Calculations on the manganese platinum selenide MnPtSe₄ [C2/m] with PBEsol+SOC yield a largest spin moment on one atom of 3.055 μB and a largest orbital moment on one atom, in size of 0.028 μB. With GGA-PBEsol, we obtain for the zinc tin sulfide ZnSnS [P2₁/m] a density of states within about 0.2 eV of the Fermi level of 0.210 states/eV per atom, a shear modulus (Hill average) of 17.52 GPa, a Young's modulus (Hill average) of 46.23 GPa, a Poisson's ratio (Hill average) of 0.320, a longitudinal speed of sound in a polycrystal of 3.455 km/s and a transverse speed of sound in a polycrystal of 1.778 km/s. With HSE06, we obtain for the gold rhodium oxide AuRhO₂ [R3̄m] (shear strain of +5.4% between the [11̄00] and [0001] directions) (remark: doubtful: two programs disagree under PBEsol) an extinction coefficient at 193 nm of 1.754. When Ag2CO3 (P21/m) is measured, the band gap is 2.5 eV (monoclinic). Calculations on monoclinic Ag₂CO₃ with DD-r²SCANH yield a theoretical band gap of 2.8 eV. With vdW-DF2, we obtain for the zirconium tin sulfide ZrSnS₄ [P4̄m2] a theoretical smallest direct gap of 0.933 eV. Calculations on C₂N₂S₃ [Pnma] (pressurized to 8 GPa) with r²SCAN+D3(BJ) (remark: doubtful) yield a mean electron mass of 0.65 electron masses. Calculations on C₈H₄Sb₂ [P2₁/c] with HSE06+D3 yield a mean distance from the Sb site to its first shell of neighbours of 1.946 Å. With r²SCAN-L, we obtain for the tantalum vanadium oxide TaVO₄ [Pmc2₁] a theoretical band gap of 0.5 eV.